DFT results

At the transition-state theory on optB88-vdW//r2SCAN+rVV10 level, the reaction OH* + Hacac → acac* + H2O (Hacac = acetylacetone (enol)) on amorphous Al2O3 surface with an OH density of 7.2 nm⁻² (cell footprint 1.11 nm², gas pressure set to 10 Pa) (remark: r2SCAN+rVV10 missed its lab check on sticking probabilities; one patch of a glass that a learned potential made; other bonds change too; the slab has a lower form) shows a log10 of the net rate per site in s⁻¹ at 150 °C, ignoring competing reactions of 3.1, a log10 of the net rate per site in s⁻¹ at 250 °C, ignoring competing reactions of 4.2, a log10 of the net rate per site in s⁻¹ at 350 °C, ignoring competing reactions of 3.9 and a log10 of the net rate per site in s⁻¹ at 450 °C, ignoring competing reactions of 3.5.